the (10$\bar{2}$) Bi$_3$AsS$_6$ surface in P2$_1$/m was studied in HSE06, as a correction to r²SCAN+rVV10 (remark: the crystal distorts in a learned potential), where its ionization energy (HSE06) equals 5.81 eV and its EA (HSE06, most stable surface) equals 4.73 eV.
A (11$\bar{2}$2)-oriented surface of sodium telluride (Na$_2$Te) in P6$_3$/mmc was studied in HSE06, as a correction to r²SCAN+rVV10, where its ionization energy (HSE06) equals 5.10 eV and its EA (HSE06, most stable surface) equals 2.54 eV.
Within HSE06, as a correction to r²SCAN+rVV10, an AlZn$_2$CsTe$_4$(010) slab in C222$_1$ is found to have an ionization energy (HSE06) of 1.99 eV and an EA (HSE06, most stable surface) of -0.12 eV.
Within HSE06, as a correction to r²SCAN+rVV10, the (001) BiNb$_6$O$_{10}$(AsO$_4$)$_5$ surface in P$\bar{4}$ is found to have an ionization energy (HSE06) of 10.47 eV and an EA (HSE06, most stable surface) of 7.53 eV.